Relaxed structures from a DFT study of AlH2I adsorbed on Al/Cu-terminated η2-CuAl(001) (axes b < c < a)

They can include metastable forms and reference structures, such as a clean host or a free molecule. Learned potentials proposed many of the starting structures, and made any amorphous part.

A slab (Al61Cu55H2I), relaxed in rev-vdW-DF2 with the first 80 atoms held:
119
Lattice="11.861 0 0 -5.7262 10.3872 0 0 0 27.5" pbc="T T F"
Al 3.222 1.439 6
Cu 5.719 1.651 6.026
Al -0.295 3.516 6
Cu 2.202 3.728 6.026
Al 8.048 5.594 6
Cu -1.315 5.806 6.026
Al 4.531 7.671 6
Cu 7.028 7.883 6.026
Al 1.013 9.749 6
Cu 3.511 9.961 6.026
Al 8.217 1.863 6.053
Al 4.699 3.94 6.053
Al 1.182 6.018 6.053
Al -2.335 8.095 6.053
Al 6.008 10.173 6.053
Cu 1.074 1.818 7.314
Cu 9.417 3.895 7.314
Cu 5.9 5.973 7.314
Cu 2.382 8.05 7.314
Cu -1.135 10.128 7.314
Cu 10.333 1.429 7.399
Cu 6.815 3.507 7.399
Cu 3.298 5.584 7.399
Cu -0.219 7.662 7.399
Cu -3.737 9.739 7.399
Al 5.745 1.694 8.638
Al 2.228 3.772 8.638
Al -1.29 5.849 8.638
Al 7.054 7.926 8.638
Al 3.536 10.004 8.638
Al 2.954 0.985 8.86
Al -0.563 3.063 8.86
Al 7.78 5.14 8.86
Al 4.263 7.217 8.86
Al 0.745 9.295 8.86
Al 0.163 0.276 9.083
Al 8.507 2.353 9.083
Al 4.989 4.431 9.083
Al 1.472 6.508 9.083
Al -2.046 8.586 9.083
Cu 7.436 0.541 10.321
Cu 3.919 2.618 10.321
Cu 0.401 4.696 10.321
Cu -3.116 6.773 10.321
Cu 5.227 8.851 10.321
Cu 4.834 0.152 10.406
Cu 1.317 2.229 10.406
Cu -2.201 4.307 10.406
Cu 6.143 6.384 10.406
Cu 2.625 8.462 10.406
Al 9.552 0.107 11.668
Cu 0.189 0.319 11.694
Al 2.686 0.531 11.72
Al 6.035 2.185 11.668
Cu 8.532 2.397 11.694
Al -0.832 2.608 11.72
Al 2.517 4.262 11.668
Cu 5.015 4.474 11.694
Al 7.512 4.686 11.72
Al -1 6.34 11.668
Cu 1.497 6.551 11.694
Al 3.995 6.763 11.72
Al -4.518 8.417 11.668
Cu -2.02 8.629 11.694
Al 0.477 8.841 11.72
Cu 7.404 0.486 12.982
Cu 3.886 2.564 12.982
Cu 0.369 4.641 12.982
Cu -3.148 6.718 12.982
Cu 5.195 8.796 12.982
Cu 4.802 0.097 13.067
Cu 1.284 2.175 13.067
Cu -2.233 4.252 13.067
Cu 6.111 6.33 13.067
Cu 2.593 8.407 13.067
Al 0.214 0.362 14.305
Al 8.557 2.44 14.305
Al 5.04 4.517 14.305
Al 1.523 6.595 14.305
Al -1.995 8.672 14.305
Al 5.789 1.76 14.528
Al 2.267 3.826 14.535
Al -1.272 5.921 14.529
Al 7.089 7.996 14.52
Al 3.57 10.066 14.544
Al 2.996 1.015 14.741
Al 7.773 5.191 14.733
Al 4.29 7.263 14.742
Al 0.77 9.343 14.749
Al -0.509 3.09 14.762
Cu 10.249 1.298 16.085
Cu 6.738 3.358 16.076
Cu 0.617 5.117 16.074
Cu 3.192 5.457 16.055
Cu -0.279 7.5 16.063
Cu -3.826 9.595 16.061
Cu 7.705 0.975 16.199
Cu 4.181 3.044 16.17
Cu -2.876 7.209 16.157
Cu 5.47 9.285 16.179
Al 0.587 0.99 17.127
Al 5.378 5.128 17.13
Al -1.625 9.267 17.124
Cu 3.048 1.114 17.242
Al 8.946 3.095 17.17
Cu 7.834 5.294 17.233
Cu 4.329 7.353 17.24
Cu 0.832 9.418 17.247
Al 5.511 1.28 17.295
Cu -0.453 3.241 17.294
Al 2.03 3.366 17.315
Al 6.809 7.531 17.297
Al 3.274 9.557 17.299
Al -1.582 5.534 17.406
Al 1.827 7.096 17.404
H 1.429 6.377 18.948
Al 0.494 4.922 19.014
H -0.961 5.909 18.97
I 0.67 4.131 21.406

A slab (Al61Cu55H2I), relaxed in rev-vdW-DF2 with the first 80 atoms held:
119
Lattice="11.861 0 0 -5.7262 10.3872 0 0 0 27.5" pbc="T T F"
Al 3.222 1.439 6
Cu 5.719 1.651 6.026
Al -0.295 3.516 6
Cu 2.202 3.728 6.026
Al 8.048 5.594 6
Cu -1.315 5.806 6.026
Al 4.531 7.671 6
Cu 7.028 7.883 6.026
Al 1.013 9.749 6
Cu 3.511 9.961 6.026
Al 8.217 1.863 6.053
Al 4.699 3.94 6.053
Al 1.182 6.018 6.053
Al -2.335 8.095 6.053
Al 6.008 10.173 6.053
Cu 1.074 1.818 7.314
Cu 9.417 3.895 7.314
Cu 5.9 5.973 7.314
Cu 2.382 8.05 7.314
Cu -1.135 10.128 7.314
Cu 10.333 1.429 7.399
Cu 6.815 3.507 7.399
Cu 3.298 5.584 7.399
Cu -0.219 7.662 7.399
Cu -3.737 9.739 7.399
Al 5.745 1.694 8.638
Al 2.228 3.772 8.638
Al -1.29 5.849 8.638
Al 7.054 7.926 8.638
Al 3.536 10.004 8.638
Al 2.954 0.985 8.86
Al -0.563 3.063 8.86
Al 7.78 5.14 8.86
Al 4.263 7.217 8.86
Al 0.745 9.295 8.86
Al 0.163 0.276 9.083
Al 8.507 2.353 9.083
Al 4.989 4.431 9.083
Al 1.472 6.508 9.083
Al -2.046 8.586 9.083
Cu 7.436 0.541 10.321
Cu 3.919 2.618 10.321
Cu 0.401 4.696 10.321
Cu -3.116 6.773 10.321
Cu 5.227 8.851 10.321
Cu 4.834 0.152 10.406
Cu 1.317 2.229 10.406
Cu -2.201 4.307 10.406
Cu 6.143 6.384 10.406
Cu 2.625 8.462 10.406
Al 9.552 0.107 11.668
Cu 0.189 0.319 11.694
Al 2.686 0.531 11.72
Al 6.035 2.185 11.668
Cu 8.532 2.397 11.694
Al -0.832 2.608 11.72
Al 2.517 4.262 11.668
Cu 5.015 4.474 11.694
Al 7.512 4.686 11.72
Al -1 6.34 11.668
Cu 1.497 6.551 11.694
Al 3.995 6.763 11.72
Al -4.518 8.417 11.668
Cu -2.02 8.629 11.694
Al 0.477 8.841 11.72
Cu 7.404 0.486 12.982
Cu 3.886 2.564 12.982
Cu 0.369 4.641 12.982
Cu -3.148 6.718 12.982
Cu 5.195 8.796 12.982
Cu 4.802 0.097 13.067
Cu 1.284 2.175 13.067
Cu -2.233 4.252 13.067
Cu 6.111 6.33 13.067
Cu 2.593 8.407 13.067
Al 0.214 0.362 14.305
Al 8.557 2.44 14.305
Al 5.04 4.517 14.305
Al 1.523 6.595 14.305
Al -1.995 8.672 14.305
Al 5.774 1.756 14.533
Al 2.264 3.835 14.53
Al 7.09 7.992 14.53
Al 3.585 10.07 14.518
Al -1.25 5.903 14.558
Al 2.981 1.037 14.741
Al -0.519 3.087 14.735
Al 7.781 5.187 14.734
Al 4.29 7.269 14.737
Al 0.779 9.34 14.763
Cu 10.239 1.291 16.067
Cu 6.735 3.354 16.071
Cu 3.223 5.446 16.053
Cu -2.847 7.197 16.142
Cu -0.307 7.522 16.134
Cu -3.82 9.608 16.053
Cu 7.677 0.957 16.163
Cu 4.178 3.058 16.182
Cu 0.649 5.135 16.164
Cu 5.497 9.294 16.18
Al 0.581 0.998 17.116
Al 8.924 3.062 17.149
Al 5.415 5.143 17.113
Cu 3.02 1.175 17.247
Cu -0.477 3.213 17.233
Cu 7.862 5.288 17.226
Al 1.97 7.166 17.248
Cu 4.402 7.372 17.233
Al 5.485 1.252 17.299
Al 1.99 3.418 17.328
Al 6.863 7.543 17.315
Al -1.755 9.319 17.337
Cu 0.83 9.425 17.284
Al 3.295 9.589 17.28
Al -1.535 5.446 17.418
Al -0.34 7.616 18.708
H -1.228 6.179 18.968
H -1.73 8.601 19.004
I 1.594 6.826 20.283

A slab (Al61Cu55H2I), relaxed in rev-vdW-DF2 with the first 80 atoms held:
119
Lattice="11.861 0 0 -5.7262 10.3872 0 0 0 27.5" pbc="T T F"
Al 3.222 1.439 6
Cu 5.719 1.651 6.026
Al -0.295 3.516 6
Cu 2.202 3.728 6.026
Al 8.048 5.594 6
Cu -1.315 5.806 6.026
Al 4.531 7.671 6
Cu 7.028 7.883 6.026
Al 1.013 9.749 6
Cu 3.511 9.961 6.026
Al 8.217 1.863 6.053
Al 4.699 3.94 6.053
Al 1.182 6.018 6.053
Al -2.335 8.095 6.053
Al 6.008 10.173 6.053
Cu 1.074 1.818 7.314
Cu 9.417 3.895 7.314
Cu 5.9 5.973 7.314
Cu 2.382 8.05 7.314
Cu -1.135 10.128 7.314
Cu 10.333 1.429 7.399
Cu 6.815 3.507 7.399
Cu 3.298 5.584 7.399
Cu -0.219 7.662 7.399
Cu -3.737 9.739 7.399
Al 5.745 1.694 8.638
Al 2.228 3.772 8.638
Al -1.29 5.849 8.638
Al 7.054 7.926 8.638
Al 3.536 10.004 8.638
Al 2.954 0.985 8.86
Al -0.563 3.063 8.86
Al 7.78 5.14 8.86
Al 4.263 7.217 8.86
Al 0.745 9.295 8.86
Al 0.163 0.276 9.083
Al 8.507 2.353 9.083
Al 4.989 4.431 9.083
Al 1.472 6.508 9.083
Al -2.046 8.586 9.083
Cu 7.436 0.541 10.321
Cu 3.919 2.618 10.321
Cu 0.401 4.696 10.321
Cu -3.116 6.773 10.321
Cu 5.227 8.851 10.321
Cu 4.834 0.152 10.406
Cu 1.317 2.229 10.406
Cu -2.201 4.307 10.406
Cu 6.143 6.384 10.406
Cu 2.625 8.462 10.406
Al 9.552 0.107 11.668
Cu 0.189 0.319 11.694
Al 2.686 0.531 11.72
Al 6.035 2.185 11.668
Cu 8.532 2.397 11.694
Al -0.832 2.608 11.72
Al 2.517 4.262 11.668
Cu 5.015 4.474 11.694
Al 7.512 4.686 11.72
Al -1 6.34 11.668
Cu 1.497 6.551 11.694
Al 3.995 6.763 11.72
Al -4.518 8.417 11.668
Cu -2.02 8.629 11.694
Al 0.477 8.841 11.72
Cu 7.404 0.486 12.982
Cu 3.886 2.564 12.982
Cu 0.369 4.641 12.982
Cu -3.148 6.718 12.982
Cu 5.195 8.796 12.982
Cu 4.802 0.097 13.067
Cu 1.284 2.175 13.067
Cu -2.233 4.252 13.067
Cu 6.111 6.33 13.067
Cu 2.593 8.407 13.067
Al 0.214 0.362 14.305
Al 8.557 2.44 14.305
Al 5.04 4.517 14.305
Al 1.523 6.595 14.305
Al -1.995 8.672 14.305
Al 5.795 1.738 14.545
Al 2.246 3.836 14.546
Al -1.246 5.926 14.53
Al 7.094 7.996 14.534
Al 3.578 10.079 14.534
Al -0.563 3.121 14.741
Al 0.794 9.334 14.75
Al 2.978 1.023 14.75
Al 7.811 5.196 14.75
Al 4.298 7.268 14.763
Cu -3.816 9.605 16.049
Cu 10.264 1.29 16.077
Cu 4.166 3.034 16.088
Cu 6.73 3.375 16.051
Cu 3.221 5.437 16.085
Cu -0.308 7.54 16.076
Cu 7.682 1.006 16.206
Cu 0.676 5.146 16.194
Cu -2.851 7.222 16.189
Cu 5.494 9.302 16.201
Al 0.628 1.031 17.144
Al 8.946 3.083 17.106
Al 1.894 7.253 17.111
Al -1.617 9.341 17.147
Cu 3.057 1.137 17.25
Cu -0.442 3.225 17.236
Al 5.407 5.124 17.152
Cu 7.876 5.299 17.25
Al -1.505 5.464 17.31
Cu 4.355 7.376 17.265
Al 6.825 7.537 17.31
Cu 0.823 9.49 17.252
Al 3.299 9.633 17.308
Al 5.529 1.4 17.49
Al 2.054 3.475 17.457
H 2.506 3.638 19.137
Al 3.05 1.975 19.477
I 5.66 2.513 20.059
H 2.336 1.579 20.842

A slab (Al61Cu55H2I), relaxed in rev-vdW-DF2 with the first 80 atoms held:
119
Lattice="11.861 0 0 -5.7262 10.3872 0 0 0 27.5" pbc="T T F"
Al 3.222 1.439 6
Cu 5.719 1.651 6.026
Al -0.295 3.516 6
Cu 2.202 3.728 6.026
Al 8.048 5.594 6
Cu -1.315 5.806 6.026
Al 4.531 7.671 6
Cu 7.028 7.883 6.026
Al 1.013 9.749 6
Cu 3.511 9.961 6.026
Al 8.217 1.863 6.053
Al 4.699 3.94 6.053
Al 1.182 6.018 6.053
Al -2.335 8.095 6.053
Al 6.008 10.173 6.053
Cu 1.074 1.818 7.314
Cu 9.417 3.895 7.314
Cu 5.9 5.973 7.314
Cu 2.382 8.05 7.314
Cu -1.135 10.128 7.314
Cu 10.333 1.429 7.399
Cu 6.815 3.507 7.399
Cu 3.298 5.584 7.399
Cu -0.219 7.662 7.399
Cu -3.737 9.739 7.399
Al 5.745 1.694 8.638
Al 2.228 3.772 8.638
Al -1.29 5.849 8.638
Al 7.054 7.926 8.638
Al 3.536 10.004 8.638
Al 2.954 0.985 8.86
Al -0.563 3.063 8.86
Al 7.78 5.14 8.86
Al 4.263 7.217 8.86
Al 0.745 9.295 8.86
Al 0.163 0.276 9.083
Al 8.507 2.353 9.083
Al 4.989 4.431 9.083
Al 1.472 6.508 9.083
Al -2.046 8.586 9.083
Cu 7.436 0.541 10.321
Cu 3.919 2.618 10.321
Cu 0.401 4.696 10.321
Cu -3.116 6.773 10.321
Cu 5.227 8.851 10.321
Cu 4.834 0.152 10.406
Cu 1.317 2.229 10.406
Cu -2.201 4.307 10.406
Cu 6.143 6.384 10.406
Cu 2.625 8.462 10.406
Al 9.552 0.107 11.668
Cu 0.189 0.319 11.694
Al 2.686 0.531 11.72
Al 6.035 2.185 11.668
Cu 8.532 2.397 11.694
Al -0.832 2.608 11.72
Al 2.517 4.262 11.668
Cu 5.015 4.474 11.694
Al 7.512 4.686 11.72
Al -1 6.34 11.668
Cu 1.497 6.551 11.694
Al 3.995 6.763 11.72
Al -4.518 8.417 11.668
Cu -2.02 8.629 11.694
Al 0.477 8.841 11.72
Cu 7.404 0.486 12.982
Cu 3.886 2.564 12.982
Cu 0.369 4.641 12.982
Cu -3.148 6.718 12.982
Cu 5.195 8.796 12.982
Cu 4.802 0.097 13.067
Cu 1.284 2.175 13.067
Cu -2.233 4.252 13.067
Cu 6.111 6.33 13.067
Cu 2.593 8.407 13.067
Al 0.214 0.362 14.305
Al 8.557 2.44 14.305
Al 5.04 4.517 14.305
Al 1.523 6.595 14.305
Al -1.995 8.672 14.305
Al 5.791 1.763 14.53
Al 2.294 3.843 14.505
Al -1.259 5.933 14.52
Al 7.1 7.997 14.523
Al 3.558 10.053 14.553
Al 7.81 5.186 14.737
Al 4.306 7.239 14.729
Al 2.974 1.043 14.756
Al -0.522 3.126 14.798
Al 0.755 9.354 14.76
Cu 10.23 1.311 16.026
Cu 6.744 3.364 16.064
Cu 3.206 5.444 16.071
Cu -0.287 7.513 16.087
Cu 5.465 9.291 16.135
Cu -3.827 9.605 16.08
Cu 7.72 0.966 16.188
Cu 4.179 3.053 16.184
Cu 0.652 5.118 16.159
Cu -2.846 7.22 16.183
Al 5.417 5.147 17.107
Al 1.923 7.257 17.139
Al -1.606 9.313 17.107
Al 0.549 0.982 17.17
Cu 7.87 5.3 17.223
Cu 4.358 7.377 17.216
Cu 3.036 1.139 17.258
Al 5.531 1.31 17.308
Cu -0.464 3.194 17.346
Al 1.996 3.378 17.301
Al -1.55 5.395 17.278
Al 6.82 7.55 17.291
Cu 0.867 9.458 17.265
Al 8.847 2.997 17.35
Al 3.382 9.693 17.494
H 8.75 2.623 19.038
Al -1.404 2.593 19.478
I 4.408 10.311 20.019
H -1.263 3.246 20.923

A slab (Al61Cu55H2I), relaxed in rev-vdW-DF2 with the first 80 atoms held:
119
Lattice="11.861 0 0 -5.7262 10.3872 0 0 0 27.5" pbc="T T F"
Al 3.222 1.439 6
Cu 5.719 1.651 6.026
Al -0.295 3.516 6
Cu 2.202 3.728 6.026
Al 8.048 5.594 6
Cu -1.315 5.806 6.026
Al 4.531 7.671 6
Cu 7.028 7.883 6.026
Al 1.013 9.749 6
Cu 3.511 9.961 6.026
Al 8.217 1.863 6.053
Al 4.699 3.94 6.053
Al 1.182 6.018 6.053
Al -2.335 8.095 6.053
Al 6.008 10.173 6.053
Cu 1.074 1.818 7.314
Cu 9.417 3.895 7.314
Cu 5.9 5.973 7.314
Cu 2.382 8.05 7.314
Cu -1.135 10.128 7.314
Cu 10.333 1.429 7.399
Cu 6.815 3.507 7.399
Cu 3.298 5.584 7.399
Cu -0.219 7.662 7.399
Cu -3.737 9.739 7.399
Al 5.745 1.694 8.638
Al 2.228 3.772 8.638
Al -1.29 5.849 8.638
Al 7.054 7.926 8.638
Al 3.536 10.004 8.638
Al 2.954 0.985 8.86
Al -0.563 3.063 8.86
Al 7.78 5.14 8.86
Al 4.263 7.217 8.86
Al 0.745 9.295 8.86
Al 0.163 0.276 9.083
Al 8.507 2.353 9.083
Al 4.989 4.431 9.083
Al 1.472 6.508 9.083
Al -2.046 8.586 9.083
Cu 7.436 0.541 10.321
Cu 3.919 2.618 10.321
Cu 0.401 4.696 10.321
Cu -3.116 6.773 10.321
Cu 5.227 8.851 10.321
Cu 4.834 0.152 10.406
Cu 1.317 2.229 10.406
Cu -2.201 4.307 10.406
Cu 6.143 6.384 10.406
Cu 2.625 8.462 10.406
Al 9.552 0.107 11.668
Cu 0.189 0.319 11.694
Al 2.686 0.531 11.72
Al 6.035 2.185 11.668
Cu 8.532 2.397 11.694
Al -0.832 2.608 11.72
Al 2.517 4.262 11.668
Cu 5.015 4.474 11.694
Al 7.512 4.686 11.72
Al -1 6.34 11.668
Cu 1.497 6.551 11.694
Al 3.995 6.763 11.72
Al -4.518 8.417 11.668
Cu -2.02 8.629 11.694
Al 0.477 8.841 11.72
Cu 7.404 0.486 12.982
Cu 3.886 2.564 12.982
Cu 0.369 4.641 12.982
Cu -3.148 6.718 12.982
Cu 5.195 8.796 12.982
Cu 4.802 0.097 13.067
Cu 1.284 2.175 13.067
Cu -2.233 4.252 13.067
Cu 6.111 6.33 13.067
Cu 2.593 8.407 13.067
Al 0.214 0.362 14.305
Al 8.557 2.44 14.305
Al 5.04 4.517 14.305
Al 1.523 6.595 14.305
Al -1.995 8.672 14.305
Al 5.787 1.769 14.531
Al 2.289 3.832 14.513
Al -1.267 5.932 14.513
Al 7.099 7.999 14.531
Al 3.574 10.068 14.521
Al -0.539 3.103 14.708
Al 2.981 1.029 14.766
Al 7.806 5.184 14.766
Al 4.296 7.266 14.76
Al 0.771 9.347 14.76
Cu 10.256 1.3 16.007
Cu 6.762 3.334 16.114
Cu 0.661 5.136 16.104
Cu 3.215 5.434 16.075
Cu -0.311 7.517 16.075
Cu -3.862 9.609 16.114
Cu 7.696 0.965 16.157
Cu 4.164 3.042 16.188
Cu -2.863 7.192 16.188
Cu 5.473 9.283 16.157
Al 5.418 5.128 17.118
Al 1.894 7.223 17.122
Al -1.642 9.297 17.118
Cu -0.456 3.244 17.154
Cu 2.987 1.128 17.279
Al 5.492 1.292 17.302
Al 1.953 3.336 17.285
Cu 7.889 5.238 17.279
Al -1.539 5.398 17.285
Cu 4.354 7.364 17.261
Al 6.824 7.511 17.302
Cu 0.83 9.446 17.261
Al 3.317 9.632 17.307
Al 0.458 0.898 17.429
Al 8.909 2.912 17.429
H -0.259 0.762 19.079
H 9.136 2.218 19.08
Al -0.975 2.365 19.272
I -0.534 3.109 21.627
